1. SnPb3F4Br4 (Cm), +1.6% uniaxial strain along [010]: optB88-vdW (remark: doubtful: the cells may differ in a second way, such as a distortion that only some of them made, so their differences needn't come from the stated change) volume per atom 28 Å3/atom
2. intermetallic ZrCu₅ (F4̄3m): LDA volume per atom 13 Å3/atom